Computed values

Crystal & Symmetry & Case & Functional & Remark & Result \\
\hline
Al$_{5}$Ga$_{3}$As$_{7}$Sb & Cm & neutral As vacancy (site 6 of 7), 32-atom supercell & r²SCAN & - & calculated gap between filled and empty levels 0.000 eV \\
B2 FeSi & - & Ag incorporated on the Fe sublattice, x_Ag = 6.25% & optPBE-vdW & doubtful & density of states within about 0.4 eV of the Fermi level 0.559 states/eV per atom \\